Computed values

polar orthorhombic (Pca21) HfO₂ with Ce on 12.5% of the cation sites (biaxially strained (-2%) (001) film, one Hf₂₈Ce₄O₆₄ special quasi-random supercell, monodomain state, direction 1 the long axis and direction 3 the polar axis, with P measured from fluorite) was studied in r2SCAN+rVV10 (remark: not checked against measurements), where its e33 equals -0.93 C/m², its e31 equals -0.75 C/m², its e32 equals -1.36 C/m², its e15 equals 0.04 C/m² and its e24 equals 0.77 C/m².

polar orthorhombic (Pca21) Hf0.25Zr0.75O2 with Sr on 6.25% of the cation sites and compensating vacancies on 3.12% of the O sites (stress-free, one quasi-random Zr23Hf7Sr2O62 cell, single domain, axis 1 the long one and 3 along the polarization as counted from fluorite) was studied in HSE06 hybrid DFT (remark: not checked against measurements), where its e33 equals -1.25 C/m², its e31 equals -1.51 C/m², its e32 equals -1.89 C/m², its e15 equals -0.48 C/m² and its e24 equals 0.44 C/m².

Hf₀.₅Zr₀.₅O₂ (polar orthorhombic Pca2₁) doped with Eu on 12.5% of the cation sublattice and charge-balanced by vacancies on 3.12% of O sites (zero external stress, one Hf₁₄Zr₁₄Eu₄O₆₂ SQS supercell, one domain, index 1 for the long axis and 3 for the polar axis, pointing along P relative to fluorite) was studied in r2SCAN+rVV10 (remark: not checked against measurements), where its e33 equals -0.88 C/m², its e31 equals -0.19 C/m², its e32 equals -1.19 C/m², its e15 equals 0.21 C/m² and its e24 equals 0.73 C/m².

Within r2SCAN meta-GGA, wurtzite ZnO:Ce with 4.17% cation-site substitution and 4.17% of cation sites vacant for charge compensation (zero external stress, random alloy modelled by one Zn₄₄Ce₂O₄₈ SQS, no domain walls) (remark: not checked against measurements) is found to have an e33 of 1.08 C/m², an e31 of -0.66 C/m², an e15 of -0.52 C/m² and a clamped-film piezoelectric coefficient e31,f of -1.18 C/m².